Calculated properties

## TaNbO2Cl4 in C2, gap: HSE06, wavelength: 378, thickness: 500
r2SCAN+rVV10 with independent particles and HSE06's gap results
abs. coeff. (378 nm): 0.87 per μm
theoretical maximum solar cell efficiency for a film 500 nm thick: 9.8 %
IPA optical dielectric constant: 5.08